{"formula": "TaNbAs3P", "sg": "Cm", "xc": "DFT-PBE", "ΔH_mix relative to Nb2As3P (C2/m) and Ta2As3P (C2/m) [meV atom⁻¹]": -0.539}